crystal & symmetry & case & method & γ_surf [J/m²] \\
\hline
SrB₂C₂(100) surface & #127 & slab thickness = 8.1 Å & PET-OMat-S (machine-learned potential) & 1.93 \\
KAsF6 & C2/m & (001) surface, 12.6 Å film & PBEsol & 0.04 \\
ZrCuGa(010) surface & #62 & slab thickness = 8.3 Å & PBEsol & 2.01 \\
Mo₂Sb₃(100) surface & #12 & slab thickness = 5.9 Å & MACE-MPA-0 (machine-learned potential) & 0.52 \\